Computed values

crystal & symmetry & theory & remark & magnetic moment [Bohr magnetons per atom] & measured \\
\hline
orthorhombic AgCa$_{4}$CuPt$_{4}$ & Pmmm, #47 & r2SCAN & - & 0.0 & - \\
tetragonal HfOs$_{2}$Re$_{3}$W$_{4}$ & P4/mmm, #123 & r2SCAN & - & 0.0 & - \\
tetragonal AlO$_{4}$V$_{2}$ & I4$_{1}$md, #109 & r²SCAN+U & - & 0.0 & - \\
hexagonal B$_{2}$Ba$_{12}$Cr$_{10}$O$_{31}$ & P$\bar{6}$m2, #187 & r²SCAN+U & the magnetic order is undecided & 0.0 & - \\
CsFeF3 & Cm & r2SCAN & - & 0.0 & CsFeF3 (6H, P63/mmc): saturation moment per atom = 0.28 μB \\
Ga4SeS5 & Pmm2 & r²SCAN+rVV10 & - & 0.0 & - \\
orthorhombic Ag$_{2}$GeS$_{3}$ & Cmc2$_{1}$, #36 & r²SCANh & - & 0.0 & - \\
orthorhombic AuLiNa$_{2}$O$_{2}$ & Fmmm, #69 & r2SCAN & - & 0.0 & - \\
rhombohedral C$_{2}$KO$_{3}$Ti$_{4}$ & R$\bar{3}$m, #166 & r2SCAN & - & 0.0 & - \\
monoclinic Cl$_{6}$FeMn$_{2}$ & P2/m, #10 & r²SCAN+U+rVV10 & - & 1.1 & - \\
cubic F$_{6}$GaNaRb$_{2}$ & Fm$\bar{3}$m, #225 & r2SCAN & - & 0.0 & - \\
monoclinic Ba(OH)$_{2}$·H$_{2}$O & Pm, #6 & r2SCAN & - & 0.0 & - \\
rhombohedral Ag$_{4}$As$_{2}$Sr & R$\bar{3}$m, #166 & r2SCAN & - & 0.0 & - \\
Ba4CoTi3O11 & Cmm2 & r2SCAN & - & 0.0 & - \\
orthorhombic lithium cobalt vanadate & Imma, #74 & r²SCAN+U+rVV10 & - & 0.0 & - \\
triclinic Ni$_{2}$O$_{13}$V$_{4}$ & P$\bar{1}$, #2 & r²SCAN+U & the magnetic order is undecided & 0.1 & - \\